Calculated properties

formula, case, theory, remark, result
non-crystalline In-Ga oxide of metal composition In:Ga = 3:1, "O atom (bonded to 3 In; 2.71 Å from the defect) at an O vacancy holding two H (charge 0; as two H on metals; the missing O was bonded to 1 In and 2 Ga; nearest metals Ga at 1.9 Å, Ga at 2.0 Å, In at 2.3 Å, In at 3.2 Å and Ga at 3.2 Å)", r2SCAN, not checked against measurements; a learned potential made the glass; with the core hole its sign may differ, initial-state O 1s binding-energy shift (relative to its element's mean in the defect-free film) -0.47 eV; initial-state O 1s binding-energy shift (relative to the same atom without the defect) 0.01 eV
gas-phase formation of MoO2(CH3O)Cl and HCl from MoO2Cl2 and CH3OH by protonolysis, -, CCSD(T)//ωB97X-D3(BJ), "the same calculation in ωB97M-V missed its lab check on activation energies; its basis overbinds saddles with such heavy atoms, so the barrier is probably too low", "activation enthalpy at 298 K (from separated reactants, singlet path) 25.3 kJ/mol"
near-interface oxygen vacancy in a-Al2O3/a-InGaZnO4, "4.2 Å into the amorphous Al2O3 from interface 2, at a site bonded to 3 Al", r2SCAN, one site in one model; shallow levels aren't counted; a lower structure may be missing, stable charge across the gap of amorphous InGaZnO4 2 e
α-cristobalite SiO2(101) at a surface fluorine density of 4.9 nm⁻², "reaction Si* + F* + CH4(g) → Si(CH3)* + HF(g) at a top Si atom (originally bonded to 3 O and 1 F), 1.63 nm² cell", r2SCAN+rVV10, not checked against measurements, reaction energy of the ligand's uptake 1.43 eV
Al(111) clean surface, "reaction MoCl5 → MoCl4* + Cl* (dissociative adsorption), 1.10 nm² cell", RPBE//r2SCAN+rVV10, r2SCAN+rVV10 missed its lab check on barriers, activation barrier (from the adsorbed state) 0.03 eV; transition-state energy (relative to the separated reactants) -2.05 eV; reverse barrier 0.35 eV
the gas-phase dissociation LaCl3(SMe2) → LaCl3 + Me2S, -, r2SCAN-D4//ωB97X-D3(BJ), not checked against measurements, bond dissociation energy at 0 K 1.07 eV
a-InGaZnO4 cooled at a rate of 3 × 10¹² K/s, "O atom (bonded to 2 In, 1 Ga and 1 Zn; to 2 In and 1 Ga without the defect; 3.92 Å from the defect) at interstitial H (charge -1; as a hydroxyl; nearest metals Zn at 2.3 Å, Zn at 2.6 Å, Zn at 2.6 Å, In at 2.7 Å and Zn at 2.9 Å)", r2SCAN, "not checked against measurements; a learned potential made the glass; metals trap two of the electrons, and in HSE06 such forms are almost never as stable as charge +1; includes a lasting rearrangement of the glass; without the cell's charged background, about 0.2 eV higher per unit of positive charge; with the core hole its sign may differ", initial-state O 1s binding-energy shift (relative to its element's mean in the defect-free film) -0.23 eV; initial-state O 1s binding-energy shift (relative to the same atom without the defect) 0.41 eV
Si(100)-(2×1) surface with every surface dimer terminated by one Cl per atom, "etch step Cl2(g) → Cl (held as an anion, near the surface but with no covalent bond to it) + Cl (on a further Si and a further Si), with the surface's Si-Si parted (the first reaction of Cl2 near the Si-Si back bond of (*Si)SiCl3; once the site has reacted with 2 Cl2; Ge in place of one of the site's Si neighbours), 1.18 nm² cell", rev-vdW-DF2//r2SCAN+rVV10, r2SCAN+rVV10 missed its lab check on barriers; a higher saddle may lie on the way; another bond may react more easily; includes the strain of a crowded layer, activation barrier (from the adsorbed state) 0.85 eV; transition-state energy (relative to the separated reactants) 0.67 eV; reverse barrier 0.22 eV; overall barrier (largest rise from any state to a later one) 0.85 eV
a free-standing (100) film of 6 cation layers cut from non-polar orthorhombic (Pbcn) ZrO2, "indexed on a 5.0 × 5.6 × 5.2 Å cell, with 2 H2O taken up on each face per 29 Å² cell", r2SCAN+rVV10, not checked against measurements; the Pbcn crystal isn't quite a minimum, surface stress along the cell's 5.18 Å edge (positive if tensile) 3.47 N/m; surface stress perpendicular to the cell's 5.18 Å edge (positive if tensile) 5.27 N/m; magnitude of the shear surface stress along the cell's 5.18 Å edge 0.00 N/m
splitting of chemisorbed CH3CH2CH3 into adsorbed CH3CHCH3 and a hydrogen adatom on Si-terminated NiSi2(111), -, harmonic transition-state theory on RPBE//rev-vdW-DF2, -, "log10 of the backward rate constant in s⁻¹ (300 °C, per site at unit coverages) -2.3; log10 of the reaction probability per collision from the gas (300 °C) -19.3"
argutite (GeO2), "N(O)–V(O) complex, charge +1, atom: N with 3 Ge at 1.79 to 1.93 Å, part of the defect", r2SCAN ΔSCF, such values missed their lab check, core-level N 1s binding-energy shift (relative to N on O's site at charge -1) 1.52 eV; initial-state part of the N 1s shift (relative to N on O's site at charge -1) 1.62 eV; final-state (screening) part of the N 1s shift (relative to N on O's site at charge -1) -0.10 eV
amorphous indium gallium zinc oxide with an atomic ratio of In:Ga:Zn = 2:1:3, "In atom (bonded to 5 O at 2.05 to 2.21 Å), defect-free, quenched sample 1", r2SCAN with semicore states, "such values missed their lab check, which had only other elements; a learned potential made the glass; the sign means little, as η is near 1", quadrupole coupling C_Q of ¹¹⁵In 312 MHz
one added water molecule (whole or as two hydroxyls) in amorphous In-Zn oxide (In:Zn = 1:1), "at a site beside a void where it rests at charge 0 as two hydroxyls, with O bonded to In at 2.12 Å, Zn at 2.16 Å, Zn at 2.29 Å, and O bonded to Zn at 2.04 Å, In at 2.29 Å, In at 2.33 Å", HSE06, "a learned potential made the glass; not checked against measurements, and a related check on crystals missed; one site in one model; includes a lasting rearrangement of the glass", energy as two hydroxyls less that as the whole molecule -0.53 eV
gaseous TaCl2(OH), name: dichloro(hydroxo)tantalum, CCSD(T)//ωB97X-D3(BJ), not checked against measurements, anion vertical detachment energy 1.47 eV
an isolated pair of neutral Pd and W atoms, "lowest electronic state found, positive if the W end is positive", scalar-relativistic r2SCAN, -, dipole moment (0.9 Å apart) 2.29 D; dipole moment (1 Å apart) 2.28 D; dipole moment (1.1 Å apart) 2.18 D; dipole moment (1.2 Å apart) 1.28 D; dipole moment (1.3 Å apart) 1.38 D; dipole moment (1.4 Å apart) 0.27 D
pair of neutral B and F atoms in vacuum, "lowest electronic state found, classical scattering by the repulsive part of the potential, by centre-of-mass energy", scalar-relativistic r2SCAN, not checked against measurements, momentum-transfer cross section (at 100 eV) 1.15 Å²; momentum-transfer cross section (at 300 eV) 0.618 Å²; momentum-transfer cross section (at 1000 eV) 0.218 Å²; momentum-transfer cross section (at 3000 eV) 0.0709 Å²